First-principles data

Q: What does GGA-PBEsol give for volume diffusion of nitrogen in rhodium (remark: the same calculation in r2SCAN missed its lab check)?
A: The migration barrier of the interstitial N is 1.40 eV.